At the DFT (LDA) level, HfZrS2Te2 (Pm) shows a density of electronic states g(E) within roughly 0.4 eV on either side of the Fermi level of 0.234 states/eV per atom.
At the SCAN level, As₂BiCo₂Pd₂Sb (Pmm2, No. 25) (1 + 1 superlattice) shows a density of electronic states g(E) within roughly 0.4 eV on either side of the Fermi level of 0.634 states/eV per atom.
According to DFT (LDA), S₂Se₂SnTa (P2/m, No. 10) (2 + 2 superlattice) has a density of electronic states g(E) within roughly 0.4 eV on either side of the Fermi level of 0.334 states/eV per atom.
According to DFT-PBEsol, NiPtV (P4/mmm, No. 123) (2 + 2 superlattice) has a density of electronic states g(E) within roughly 0.4 eV on either side of the Fermi level of 1.188 states/eV per atom, a spin polarization around the Fermi energy of 2.00 % and a max. atomic spin moment m_s of 0.361 μB.
At the PBE+rVV10L level, Ag₂AsBa₂Bi (P6̄m2, No. 187) (1 + 1 superlattice) shows a density of electronic states g(E) within roughly 0.4 eV on either side of the Fermi level of 0.101 states/eV per atom.
At the DFT-PBEsol level, AgAl (P4/nmm, No. 129) shows a density of electronic states g(E) within roughly 0.4 eV on either side of the Fermi level of 0.248 states/eV per atom.
At the DFT (r2SCAN) level, S₂SeTeZr₂ (Cm, No. 8) shows a density of electronic states g(E) within roughly 0.4 eV on either side of the Fermi level of 0.188 states/eV per atom.
At the DFT-PBEsol level, AgPt (P3m1, No. 156) (2 + 2 superlattice) shows a density of electronic states g(E) within roughly 0.4 eV on either side of the Fermi level of 0.732 states/eV per atom.
According to DFT-PBE, GePdPtSi (Pmc2₁, No. 26) (1 + 1 superlattice) has a density of electronic states g(E) within roughly 0.4 eV on either side of the Fermi level of 0.268 states/eV per atom.
According to DFT-PBE, Nb₂PS₂Sb (Cm, No. 8) (remark: doubtful: the average over energy may be far from the value at the Fermi level itself, and can even change the other way) has a density of electronic states g(E) within roughly 0.4 eV on either side of the Fermi level of 0.409 states/eV per atom.
According to DFT-PBE, CuGeO₂ (P3m1, No. 156) (remark: doubtful: the average over energy may be far from the value at the Fermi level itself, and can even change the other way) has a density of electronic states g(E) within roughly 0.4 eV on either side of the Fermi level of 0.607 states/eV per atom and a spin polarization around the Fermi energy of -23.99 %.
At the DFT-PBE level, TiTaC (Cmmm) shows a density of electronic states g(E) within roughly 0.4 eV on either side of the Fermi level of 0.467 states/eV per atom.
According to DFT (LDA), S₂SeSn₂Te (P3m1, No. 156) has a density of electronic states g(E) within roughly 0.4 eV on either side of the Fermi level of 0.274 states/eV per atom.
At the DFT (r2SCAN) level, Hf2ZrCN2 (P3m1) shows a density of electronic states g(E) within roughly 0.4 eV on either side of the Fermi level of 0.254 states/eV per atom.
At the DFT-PBEsol level, CuPt-ordered Ga2AsSb (R3m) shows a density of electronic states g(E) within roughly 0.4 eV on either side of the Fermi level of 0.053 states/eV per atom.
According to DFT-PBEsol, NbW₂ (Fmmm, No. 69) has a density of electronic states g(E) within roughly 0.4 eV on either side of the Fermi level of 0.475 states/eV per atom.
At the DFT (r2SCAN) level, AsBiGaIn (Pmm2, No. 25) shows a density of electronic states g(E) within roughly 0.4 eV on either side of the Fermi level of 0.070 states/eV per atom.
According to DFT (LDA), CoGe₂Ni₂PdSi₂ (Pmm2, No. 25) (1 + 1 superlattice) has a density of electronic states g(E) within roughly 0.4 eV on either side of the Fermi level of 0.271 states/eV per atom.
At the DFT (LDA) level, MoS₂Se₂Ti (P6̄m2, No. 187) (2 + 2 superlattice) shows a density of electronic states g(E) within roughly 0.4 eV on either side of the Fermi level of 0.298 states/eV per atom.
At the DFT-PBE level, CoCu₂Ni₂Rh (Pmm2, No. 25) (1 + 1 superlattice) shows a density of electronic states g(E) within roughly 0.4 eV on either side of the Fermi level of 1.225 states/eV per atom, a spin polarization around the Fermi energy of -52.69 % and a max. atomic spin moment m_s of 1.747 μB.
At the DFT-PBEsol level, CoCuAs4 (P-1) shows a density of electronic states g(E) within roughly 0.4 eV on either side of the Fermi level of 0.343 states/eV per atom.
At the revTPSS level, bismuth ferrite (BiFeO₃) (R3c, No. 161) (remark: not the ground state) shows a density of electronic states g(E) within roughly 0.4 eV on either side of the Fermi level of 0.539 states/eV per atom, a spin polarization around the Fermi energy of -53.81 % and a max. atomic spin moment m_s of 2.944 μB. As measured, it has an ordered moment of 3.75 μB (R3c, for Fe).
According to BLYP, CoFeNiPt (Pmmm, No. 47) has a density of electronic states g(E) within roughly 0.4 eV on either side of the Fermi level of 0.847 states/eV per atom, a spin polarization around the Fermi energy of -54.94 % and a max. atomic spin moment m_s of 2.929 μB.
According to DFT-PBE, TiZrN2 (P-6m2) has a density of electronic states g(E) within roughly 0.4 eV on either side of the Fermi level of 0.310 states/eV per atom.